* (001)-oriented orthorhombic MgN$_{3}$Zr$_{2}$ surface (Pnma), d$_{slab}$ = 14.3 Å: hybrid DFT (HSE06) computed band gap 0.00 eV
* Hf3Zr2MnGaSb2 (Amm2): LDA (VWN) computed band gap 0.00 eV
* orthorhombic AlCaPt (Pnma): DFT (r2SCAN) computed band gap 0.00 eV
* (001)-oriented cubic F$_{3}$Sn surface (Fm-3m), d$_{slab}$ = 4.3 Å: hybrid DFT (HSE06) computed band gap 4.63 eV
* (100)-oriented tetragonal Pb$_{2}$Pd surface (I4/mcm), d$_{slab}$ = 6.9 Å: DFT (r2SCAN) computed band gap 0.00 eV [measured: bulk Pb2Pd (C16, I4/mcm): band gap 0 eV (a metal, no gap)]
* (11-20)-oriented rhombohedral LiO$_{3}$Re surface (R3c), d$_{slab}$ = 10.1 Å: HSE12 computed band gap 0.00 eV
* (010)-oriented triclinic AgBaF$_{5}$ surface (P-1), d$_{slab}$ = 13.5 Å: DFT (r2SCAN) computed band gap 1.69 eV
* cubic Ag$_{3}$AuSb$_{4}$Sn$_{4}$ (P-43m): HISS computed band gap 0.00 eV
* rhombohedral Nb$_{3}$Pt$_{2}$Zr$_{3}$ (R32): DFT (LDA) computed band gap 0.00 eV
* monoclinic Al$_{3}$Ga$_{2}$N$_{4}$P$_{2}$Sc (Cm): hybrid DFT (HSE06) computed band gap 0.81 eV
* CaZrV2O8 (I-4m2), (100) surface, 10.5 Å film: hybrid DFT (HSE06) computed band gap 4.05 eV
* (11-20)-oriented rhombohedral AgOSeY surface (R-3m), d$_{slab}$ = 5.9 Å: HISS (remark: doubtful: the cells may differ in a second way, such as a distortion that only some of them made, so their differences needn't come from the stated change) computed band gap 2.66 eV